First-principles data

Formula  Symmetry  Case  Theory  Theoretical band gap E_g [eV]
cubic ordered Mg0.75Zn0.25O  Pm-3m, No. 221  at 20 GPa  LDA  3.0